- clean m-ZrO$_2$(-111), surface Zr atom (bonded to 6 O, and to I of the adsorbate; 1.3 Å below the adsorbate-free surface's top heavy atom) beside reacted HI (split into I (on Zr) and H (on O)), coverage 0.75 per nm²: PBEsol ΔSCF on r²SCAN+rVV10 geometries (remark: its lab check passed, but had no case like this; other products may be lower; less sure for a transition metal in a compound) core-level Zr 3d5/2 binding-energy shift (relative to the substrate's own line) -0.05 eV